How well do first-principles methods describe TbB12 (Fm-3m)?

Debye temperature. Calculations give 1113 K with r2SCAN. Measurements give 1245 K, 834 K and 810 K (diffraction, x-ray).

Density. Calculations give 4.654 g/cm³ with PBEsol and 4.55 g/cm³ with r2SCAN. Experiment gives 4.536 g/cm³ (X-ray density).

Thermal expansion at 300 K. Calculations give 4.1 10⁻⁶/K with r2SCAN and 4 10⁻⁶/K with r²SCAN, quasi-harmonic to first order. Measurements give 3.2 10⁻⁶/K.

Band gap. Calculations give 0.00 eV with LDA+U, 0.00 eV with PBEsol, 0.00 eV with HISS, 0.00 eV with r2SCAN, 0.00 eV with HSE06, 0.00 eV with PBEsol+SOC and 0.00 eV with r²SCAN-L. Experiment gives 0 eV (UB12 type, metallic, no gap).

Lattice constant a. Calculations give 7.441 Å with PBEsol. Measurements give 7.504 Å (UB12 type, 78 K) and 7.505 Å (UB12 type).